Simulation summary

δ-AuSn (No. 194), isolated Si solute atom
functional: DFT (r2SCAN)
remark: it replaces Sn
dissolution enthalpy under solute-saturated conditions: 0.67 eV
volume change ΔV: -9.6 Å³ per solute atom

Er2MgSe4 (Fd-3m), interstitial Se, in the growth that favours it most
functional: r²SCAN+rVV10 with HSE06 band edges
formation energy in the +2 charge state with the Fermi level at the valence band maximum: 0.74 eV
formation energy in the +1 charge state with the Fermi level at the valence band maximum: 0.75 eV
formation energy in the 0 charge state with the Fermi level at the valence band maximum: 1.18 eV
formation energy in the -2 charge state with the Fermi level at the valence band maximum: 5.77 eV

rock-salt VN (Fm-3m), dilute B solute on N's site
functional: DFT (r2SCAN)
remark: with a chemical potential of -1.58 eV for the replaced atom
solution energy relative to the elemental solute: 0.41 eV

Bi3GaS6 (Cmc21), Pm on Bi's site, site 8b at 0.19 0.4 0.07, in the growth that favours it most
functional: r²SCAN+rVV10 with HSE06 band edges
remark: further charges may be stable; Its formation energy is below zero at every Fermi level, so either the crystal takes up this defect in bulk, or a competing phase that would limit it isn't listed
formation energy in the +4 charge state with the Fermi level at the valence band maximum: -1.50 eV
formation energy in the +3 charge state with the Fermi level at the valence band maximum: -1.97 eV
formation energy in the +2 charge state with the Fermi level at the valence band maximum: -1.60 eV
formation energy in the 0 charge state with the Fermi level at the valence band maximum: -0.16 eV

tetragonal ZrOS (P4/nmm), (100) surface, ending in ZrOS over ZrOS, from the bulk band edges
functional: DFT (r2SCAN)
CBM depth below vacuum: 4.85 eV

double perovskite InO6Sr2Ta, missing O atom (VO), reduced coordinates (0.33, 0.23, 0.04), position 4e
functional: DD-RSH-CAM
remark: further charges may be stable
ε(+/2+) − E_v: 4.06 eV
E_c − ε(+/2+): 3.18 eV
ε(0/+) − E_v: 4.17 eV
donor ionization energy (0/+): 3.07 eV

MgHgZn2Se4 (magnesium mercury zinc selenide) (No. 121), (110) slab, top layer Zn2Se2, then MgHgSe2, from the bulk band edges
functional: r²SCAN+rVV10
ionization energy: 6.07 eV

Ba2HfTiO6 (barium hafnium titanium oxide) (No. 99), Nb on the Ti site (NbTi)
functional: r²SCAN with HSE06 band edges
remark: further charges may be stable
ZPL for capture of a valence-band hole (initial charge state 0): 3.54 eV
E_rel (h⁺ capture at q = 0): 0.82 eV
mean phonon energy ħω for hole capture at q = 0: 77 meV
S (Huang–Rhys, lower bound) for h⁺ capture at q = 0: 10.6
classical barrier height E_b for nonradiative h⁺ capture at q = 0: 2.26 eV
free-to-bound emission peak (radiative hole capture, initial q = 0): 2.72 eV